Calculated properties

| crystal | symmetry | system | experiment | method | remark | result |
|---|---|---|---|---|---|---|
| La2CBr2 | P-3m1, no. 164 | - | - | r2SCAN+rVV10 | - | calculated E_gap 0.6 eV |
| M6C-type W3Fe3C | - | - | - | r2SCAN meta-GGA | - | atomic volume 12 Å³ per atom |
| NiPdO2 | R-3m, no. 166 | - | - | DFT (PBEsol) | - | net magnetization 0.0 Bohr magnetons per atom |
| elpasolite Cs2KScCl6 | Fm-3m, no. 225 | - | - | r2SCAN+rVV10 | - | heat of formation -2.5 eV/atom |
| Cs2La9S9 | I4/mmm | - | - | r2SCAN meta-GGA | - | net magnetization 0.1 Bohr magnetons per atom |
| NaBiCo2O6 | R3 | - | - | r2SCAN meta-GGA | - | net magnetization 0.0 Bohr magnetons per atom |
| rocksalt silver bromide | - | - | band gap = 2.81 eV | r2SCAN meta-GGA | - | calculated E_gap 1.3 eV |
| cubic CsPbCl3 | Pm-3m | - | - | G0W0 from r2SCAN (with r2SCAN's spin-orbit coupling added) | - | calculated minimum direct band gap (G0W0+SOC) 2.46 eV; calculated energy of the minimum direct gap above E_g in G₀W₀ with SO coupling 0.00 eV |
| Cs2TlLuF6 | Fm-3m, no. 225 | - | - | HSE06 hybrid DFT | - | calculated E_gap 6.0 eV |
| U2Se4S | P4_2/nmc, no. 137 | - | - | r2SCAN meta-GGA | the magnetic order is undecided | largest atom-resolved magnetic moment 2.21 Bohr magnetons; net magnetization 0.00 T; spin polarization ratio at the Fermi energy (absolute value) 0.0 %; min(E_non-FM) − E_FM -2 meV per magnetic atom |
| BeV2O4 | Fd-3m, no. 227 | - | - | DFT (PBE) | - | atomic volume 9 Å³ per atom |
| SnAs2S | Pmn21 | - | - | r2SCAN+rVV10 | - | theoretical density 5.15 g/cc; energy relative to competing phases 27 meV per atom; energy of cohesion 3.40 eV/atom |
| ThBi | Pm-3m | - | - | DFT (PBE) | - | net magnetization 0.0 Bohr magnetons per atom |
| Ba2LaO2(AsO4) | Amm2 | - | - | HSE06 hybrid DFT | - | net magnetization 0.0 Bohr magnetons per atom |
| Ca2SiP4 | I-42d, no. 122 | - | - | r2SCAN meta-GGA | - | heat of formation -0.8 eV/atom |
| Rb4MnF6 | I4/mmm, no. 139 | - | - | r2SCAN+U | - | largest atom-resolved magnetic moment 4.21 Bohr magnetons; net magnetization 0.00 T; min(E_non-FM) − E_FM -25 meV per magnetic atom |
| BaMn2Sb2 | I4/mmm, no. 139 | - | - | DFT (PBE) | - | theoretical density 6.02 g/cc; energy relative to competing phases 44 meV per atom; energy of cohesion 3.42 eV/atom |
| TiTaO4 | Cmmm, no. 65 | - | - | r2SCAN+U | - | theoretical density 7.07 g/cc |
| Hg4SeS3 | Pm | compare: mixture | - | DFT-LDA | - | LDA equilibrium volume 22.95 Å³ per atom; E_f (LDA) -0.135 eV/atom |
| EuPb3 | Pm-3m, no. 221 | - | - | DFT (PBE) | - | largest atom-resolved magnetic moment 6.85 Bohr magnetons; net magnetization 0.00 T; spin polarization ratio at the Fermi energy (absolute value) 0.0 %; min(E_non-FM) − E_FM -16 meV per magnetic atom |
| KAg2PS4 | I-42m | - | - | DD-RSH-CAM with spin-orbit coupling | - | calculated DD-RSH-CAM direct–fundamental gap difference E_g,dir − E_g 0.38 eV |
| stannous pyrophosphate | Fdd2, no. 43 | - | - | r2SCAN meta-GGA | - | net magnetization 0.0 Bohr magnetons per atom |
| Mn2Ni6H | P4/mmm, no. 123 | - | - | r2SCAN meta-GGA | - | largest atom-resolved magnetic moment 3.66 Bohr magnetons; net magnetization 1.39 T; spin polarization ratio at the Fermi energy (absolute value) 33 %; min(E_non-FM) − E_FM 92 meV per magnetic atom |
| Na2Ca2(O2)3 | I2_13, no. 199 | - | - | r2SCAN meta-GGA | - | theoretical density 2.16 g/cc; energy of cohesion 3.90 eV/atom |